DFT results

compound; symmetry; system; functional; remark; result
diamond-cubic Ge; Fd-3m; Al on Ge's site next to N on Ge's site, at the measured lattice, charge -1, spin 1/2, about Cs symmetry, nucleus: N with 1 Al at 1.90 Å and 2 Ge at 1.94 to 1.95 Å, part of the defect, 2.87 Å from the atom with the most spin; HSE06; "this charge is never the stable one; the sign means little, as η is near 1"; "CQ(¹⁴N) -2.71 MHz; EFG asymmetry parameter η 0.97"
w-AlN; -; substitutional Os on the Al site (OsAl), charge +3, spin 1, about C3v symmetry, nucleus: N with 1 Os at 1.86 Å and 3 Al at 2.00 to 2.03 Å, 1.86 Å from the atom with the most spin, mean of 3 alike; r2SCAN on HSE06 geometries; -; "CQ(¹⁴N) 1.73 MHz; atomic spin population (Voronoi partitioning) 0.149 electrons"
hexagonal GaN; -; substitutional Re on the Ga site (ReGa), charge +3, spin 1/2, about Cs symmetry, nucleus: N with 1 Re at 1.86 Å and 3 Ga at 2.06 to 2.14 Å, 1.86 Å from the atom with the most spin; r2SCAN on HSE06 geometries; the sign means little, as η is near 1; CQ(¹⁴N) -0.47 MHz
zinc-blende BN; -; substitutional Cr on the B site (CrB), charge +1, spin 1, about Td symmetry, nucleus: N with 3 B at 1.56 Å and 1 Cr at 1.77 Å, 1.77 Å from the atom with the most spin, mean of 4 alike; r2SCAN on HSE06 geometries; -; "CQ(¹⁴N) -0.55 MHz; atomic spin population (Voronoi partitioning) -0.007 electrons"
β-Si3N4; P63/m; Ge on Si's site next to Mg on Si's site, charge -1, spin 1/2, about Cs symmetry, nucleus: N with 3 Si at 1.74 to 1.77 Å, 2.85 Å from the atom with the most spin, mean of 2 alike; r2SCAN on HSE06 geometries; -; "CQ(¹⁴N) -1.48 MHz; atomic spin population (Voronoi partitioning) 0.086 electrons"
ZB GaAs; -; Ga–N complex (GaAs–NAs), charge 0, spin 1, about Cs symmetry, nucleus: N with 4 Ga at 2.04 to 2.06 Å, part of the defect, 3.96 Å from the atom with the most spin; r2SCAN on HSE06 geometries; the ground state is unsure; "CQ(¹⁴N) -0.50 MHz; atomic spin population (Voronoi partitioning) -0.002 electrons"
cubic Y2O3; -; Hf–N complex (HfY–NO), charge -1, spin 1/2, on the Y site with 6 O at a mean 2.28 Å, about C1 symmetry, nucleus: N with 1 Hf at 2.03 Å and 3 Y at 2.31 to 2.34 Å, part of the defect, 5.4 Å from the atom with the most spin; r2SCAN on HSE06 geometries; the sign means little, as η is near 1; CQ(¹⁴N) -0.94 MHz